Computed values

crystal & space group & method & result \\
\hline
YAlSe3 & Pm & DFT (r2SCAN) & volumetric mass density 4.12 g/cm^3; energy relative to the most stable decomposition products 16 meV per atom; energy of cohesion 4.65 eV per atom \\
trigonal bismuth indium telluride Bi$_{2}$In$_{2}$Te$_{5}$ & P-3m1, No. 164 & rev-vdW-DF2 & volumetric mass density 7.21 g/cm^3; energy relative to the most stable decomposition products 48 meV per atom; DOS at the Fermi level 0.49 per eV per atom \\
tetragonal intermetallic Hf$_{2}$Cu$_{2}$In & P4$_{2}$/mnm, No. 136 & r²SCAN+rVV10 & volumetric mass density 11.64 g/cm^3; energy relative to the most stable decomposition products -69 meV per atom; energy of cohesion 5.15 eV per atom; DOS at the Fermi level 0.63 per eV per atom \\
trigonal ordered Mg$_{0.8}$Cd$_{0.2}$Se & P3m1, No. 156 & r²SCAN+rVV10 & volumetric mass density 3.79 g/cm^3; energy relative to the most stable decomposition products 14 meV per atom; energy of cohesion 3.51 eV per atom \\